{"formula": "α-cristobalite SiO2(101) with 4.9 single silanols per nm²", "case": "band of the O-H stretch of OH bonded to Zr (one mode per cell) at the reacting site after the step Zr-O-H* + HfCl4 → Zr-O-HfCl3* + HCl (earlier: ZrCl4 binds at O-H and loses Cl as HCl, then H2O replaces the grafted group's Cl with OH, releasing HCl (three times)), 1.6 nm² cell", "xc": "rev-vdW-DF2", "remark": "not checked against measurements; the product may have lower forms", "infrared band strength per cell for out-of-plane polarisation [km/mol]": 32}